LaCeCd2As2O2 (P4mm) | r²SCAN | field gradient Vzz (La): 12.3 ×10²¹ V/m² | field gradient's asymmetry (La): 0.06 | quadrupole coupling size (La): 61.1 MHz | highest NQR line (La): 13.1 MHz | field gradient Vzz (Cd): -2.28 ×10²¹ V/m² | field gradient's asymmetry (Cd): 0.36
trigonal IrSrNaCl₆ (P3̄1c) | r²SCAN+rVV10 | field gradient Vzz (Ir): -0.44 ×10²¹ V/m² | field gradient's asymmetry (Ir): 0.00 | quadrupole coupling size (Ir): 8.78 MHz | highest NQR line (Ir): 4.39 MHz
monoclinic Au₃Pt₂La₂ (C2/m) | r²SCAN | field gradient Vzz (Pt): 30.0 ×10²¹ V/m² | field gradient's asymmetry (Pt): 0.70
tetragonal Pt₂Mg₉Ca (I4₁/amd) | r²SCAN | field gradient Vzz (Pt): -6.13 ×10²¹ V/m² | field gradient's asymmetry (Pt): 0.77
tetragonal AuNiZr₄ (P4/mcc) | r²SCAN | field gradient Vzz (Au): -2.44 ×10²¹ V/m² | field gradient's asymmetry (Au): 0.00 | quadrupole coupling size (Au): 32.3 MHz | highest NQR line (Au): 16.1 MHz
orthorhombic IrCu₂O₆ (Pnnm) | r²SCAN | field gradient Vzz (Ir): -14.3 ×10²¹ V/m² | field gradient's asymmetry (Ir): 0.19
orthorhombic Ga₂PtMg (Cmcm) | r²SCAN | field gradient Vzz (Pt): 5.55 ×10²¹ V/m² | field gradient's asymmetry (Pt): 0.67
orthorhombic Ga₂IrLa₅ (Pbam) | r²SCAN | field gradient Vzz (Ir): 34.1 ×10²¹ V/m² | field gradient's asymmetry (Ir): 0.46 | quadrupole coupling size (Ir): 673 MHz | highest NQR line (Ir): 348 MHz
orthorhombic PtRhRuV (Pmmm) | r²SCAN | field gradient Vzz (Pt): 4.20 ×10²¹ V/m² | field gradient's asymmetry (Pt): 0.36
triclinic HgCa₂Te₄O₁₀Cl₂ (P1̄) | r²SCAN | field gradient Vzz (Hg): -14.1 ×10²¹ V/m² | field gradient's asymmetry (Hg): 0.02
tetragonal ZnSrBa (I4mm) | r²SCAN | field gradient Vzz (Ba): -2.77 ×10²¹ V/m² | field gradient's asymmetry (Ba): 0.00 | quadrupole coupling size (Ba): 15.8 MHz | highest NQR line (Ba): 7.90 MHz | field gradient Vzz (Sr): 1.76 ×10²¹ V/m² | field gradient's asymmetry (Sr): 0.00
Hf3Zr3IrBi2 (P-62m) | r²SCAN | field gradient Vzz (Ir): 39.1 ×10²¹ V/m² | field gradient's asymmetry (Ir): 0.00 | quadrupole coupling size (Ir): 772 MHz | highest NQR line (Ir): 386 MHz